{"formula": "SrTiO3", "sg": "R3m", "xc": "r²SCAN", "remark": "doubtful", "directional harmonic mean hole mass ⟨1/mh*⟩⁻¹ [m_e]": 1.173}
{"formula": "Mg3ZnSeS2Te", "sg": "Pmm2", "xc": "GGA-PBEsol", "directional harmonic mean hole mass ⟨1/mh*⟩⁻¹ [m_e]": 0.611, "mixing energy relative to Mg3ZnSe3Te and Mg3ZnS3Te in the Pmm2 structure [meV per atom]": 9.454}
{"formula": "CdZn3S3Se", "sg": "Cm", "xc": "MS-PBEl", "directional harmonic mean hole mass ⟨1/mh*⟩⁻¹ [m_e]": 0.423}
{"formula": "ordered NaInAs0.75P0.25", "sg": "P1", "xc": "GGA-PBEsol", "remark": "doubtful: the gap is so narrow that the bands may be inverted", "directional harmonic mean hole mass ⟨1/mh*⟩⁻¹ [m_e]": 0.390}
{"formula": "ordered AlAs0.5Sb0.5", "sg": "P3m1", "xc": "DFT-LDA", "directional harmonic mean hole mass ⟨1/mh*⟩⁻¹ [m_e]": 0.231}
{"formula": "CrAlSe3", "sg": "P2_1/m", "xc": "TASK", "directional harmonic mean hole mass ⟨1/mh*⟩⁻¹ [m_e]": 0.893, "maximum site-projected spin moment [μB]": 3.465}
{"formula": "Mg2CdSe3", "sg": "Cc", "xc": "MS0", "remark": "doubtful", "directional harmonic mean hole mass ⟨1/mh*⟩⁻¹ [m_e]": 0.513}
{"formula": "ordered Hf1.5Ti0.5N2Se", "sg": "Cm", "xc": "r²SCAN", "directional harmonic mean hole mass ⟨1/mh*⟩⁻¹ [m_e]": 0.496, "mixing energy relative to Ti2N2Se and Hf2N2Se in the P-3m1 structure [meV per atom]": 15.26}
{"formula": "BaPbZr2O6", "sg": "Fm-3m", "xc": "r²SCAN", "remark": "doubtful", "directional harmonic mean hole mass ⟨1/mh*⟩⁻¹ [m_e]": 1.586}
{"formula": "WMoS3Se", "sg": "C2/m", "case": "sheet, 3 layers", "xc": "r2SCAN+rVV10", "directional harmonic mean hole mass ⟨1/mh*⟩⁻¹ [m_e]": 0.831}
{"formula": "PdSeO3 (palladium selenite)", "sg": "C2/m", "case": "2D sheet, 2-layer slab", "xc": "r2SCAN+rVV10", "directional harmonic mean hole mass ⟨1/mh*⟩⁻¹ [m_e]": 1.212}
{"formula": "CaBiSbO4", "sg": "C2/m", "xc": "optB88-vdW", "directional harmonic mean hole mass ⟨1/mh*⟩⁻¹ [m_e]": 2.390}